Compound & Space group & Case & Method & Remark & Result \\
\hline
h-BN & - & $\mathrm{B_{N}}$-$\mathrm{Mg_{B}}$ complex & DFT (r2SCAN) & B_N–Mg_B(+3) may not be converged & transition level above valence band (+3/+2) 0.81 eV \\
CaB2C2 & I4/mcm & B vacancy, in the growth that favours it most & r2SCAN with HSE06 band edges & further charges may be stable & formation energy with Fermi level in mid gap 3.12 eV \\
Rb$_{2}$Se$_{5}$(101) & P2$_{1}$2$_{1}$2$_{1}$, No. 19 & Se termination above Se, Se and RbSe, from the bulk band edges & r2SCAN+rVV10 & - & ionization energy 4.69 eV \\
Ag$_{2}$Se$_{2}$SnTe(100) & Cmc2$_{1}$, No. 36 & AgSe termination above SnTe & r2SCAN+rVV10 & - & surface energy 0.29 J/m2 \\
Ruddlesden-Popper F$_{7}$K$_{3}$Zn$_{2}$ & - & $\mathrm{Li_{Zn}}$ & r2SCAN with HSE06 band edges & further charges may be stable & transition level above valence band (0/-1) 1.64 eV; transition level below conduction band (0/-1) 4.99 eV \\
AsIrSb & P2$_{1}$/c, No. 14 & $\mathrm{S_{As}}$ & r2SCAN with HSE06 band edges & further charges may be stable & emission width at 300 K (hole capture at charge -1) 0.28 eV \\
Lu3ScO6 & R-3 & Zr on Lu's site & DD-RSH-CAM & - & transition level above valence band (+1/0) 6.59 eV; transition level below conduction band (+1/0) 0.72 eV; transition level above valence band (0/-1) 6.61 eV; transition level below conduction band (0/-1) 0.71 eV; transition level above valence band (-1/-2) 7.07 eV; transition level below conduction band (-1/-2) 0.25 eV \\
PoYb(110) & Fm$\bar{3}$m, No. 225 & a half-occupied layer of PoYb termination above PoYb & r2SCAN+rVV10 & - & work function 2.99 eV \\